First-principles data

Cd4HgSe5 (I-4m2, no. 119) by rSCAN -> electron effective mass m* 0.06 m0
BaSrZr2O6 (Amm2, no. 38), +1.5% [010] uniaxial strain, lateral dimensions fixed by GGA-PBEsol -> electron effective mass m* 0.52 m0
ZrSSe (P3m1, no. 156) by rev-vdW-DF2 -> electron effective mass m* 0.54 m0
niobium(V) oxide (Nb2O5) (Pbam, no. 55) by r²SCAN (remark: doubtful) -> electron effective mass m* 1.06 m0; vs experiment: Nb2O5 (α): electron mass = 4 m_e (oxygen-deficient, n-type, Seebeck effect)
monoclinic WO3 (P21/c), +3% biaxial strain in the (001) plane by mBJ (remark: doubtful) -> electron effective mass m* 0.48 m0; vs experiment: unstrained WO3 (P21/c): electron mass = 0.9 m_e (298 K, approximate value)
Sc4InN5 (R-3m), +1.5% biaxial strain in the (10-10) plane, other dimensions held by GGA-PBE (remark: doubtful: the result may have an error that comes from the set-up or the analysis) -> electron effective mass m* 0.38 m0
cubic perovskite strontium hafnate, at p = 6 GPa by DFT-LDA -> electron effective mass m* 0.45 m0
ScInN2 (R-3m, no. 166), uniaxial strain ∥ [0001]: +3% by GGA-PBE (remark: doubtful) -> electron effective mass m* 0.21 m0
Pb3Zr2SnO9 (Pm, no. 6) by r²SCAN -> electron effective mass m* 0.39 m0
HfZr2SnO8 (Amm2, no. 38) by GGA-PBEsol -> electron effective mass m* 0.53 m0
Na12Au2CuAgO8 (Amm2, no. 38) by GGA-PBE -> electron effective mass m* 1.03 m0
In2Si2O7 (Fd-3m), at 6 GPa by GGA-PBE -> electron effective mass m* 0.29 m0
AlSe, sheet by r²SCAN -> electron effective mass m* 0.50 m0
palladium thiophosphate (Pd3P2S8) (P-3m1, no. 164) by GLLB-SC -> electron effective mass m* 1.15 m0
KLaSn2O6 (P4/mmm, no. 123) by vdW-DF-cx -> electron effective mass m* 0.19 m0
CdZn2S2Se (P3m1, no. 156), (0001) biaxial strain, ε∥ = +2.4%, ε⊥ = 0 by PBE+D3(BJ) -> electron effective mass m* 0.13 m0
Y2Sc2InN5 (R3m) by r²SCAN -> electron effective mass m* 0.38 m0
Sc3GaO6 (R3, no. 146), (11-20)-plane biaxial strain: +3% by vdW-DF -> electron effective mass m* 1.75 m0
SnSi3O8 (P3, no. 143) by TPSS -> electron effective mass m* 0.76 m0
InScSi2O7 (C2, no. 5) by GGA-PBEsol -> electron effective mass m* 0.52 m0
Sc2InAlN4 (P2/m, no. 10), [100], [010] shear strain component = +1.8% by GGA-PBEsol -> electron effective mass m* 0.49 m0
Si2CO6 (C2, no. 5), +2.4% [010] uniaxial strain, lateral dimensions fixed by DFT-LDA -> electron effective mass m* 0.55 m0
PbHgSe2 (R3m) by PBE+D3 -> electron effective mass m* 0.90 m0
AgBiCl4, two-dimensional crystal, εxx = +4%, other strain components zero, x ∥ shortest lattice vector by GGA-PBEsol -> electron effective mass m* 0.55 m0
Na2SeO (P31m, no. 157) by GGA-PBEsol -> electron effective mass m* 0.41 m0
GaAlN2 (P3m1), -1.5% biaxial strain in the (0001) plane by revPBE+D3(BJ) -> electron effective mass m* 0.25 m0
Sc2LaAlO6 (R3) by GGA-PBEsol (remark: doubtful) -> electron effective mass m* 3.71 m0
hafnium diselenide (HfSe2), two-dimensional crystal by RPBE -> electron effective mass m* 0.32 m0
MgScYO4 (Aem2, no. 39), at p = 3 GPa by r²SCAN -> electron effective mass m* 1.15 m0
Al3P2As (Cm), on the lattice of Ga3P2As by DFT-LDA -> electron effective mass m* 0.31 m0
potassium antimonide (K3Sb) (P6_3/mmc, no. 194), at p = 4 GPa by vdW-DF2 -> electron effective mass m* 0.13 m0
titanium orthosilicate (TiSiO4) (F-43m, no. 216), at p = 2 GPa by BLYP -> electron effective mass m* 3.71 m0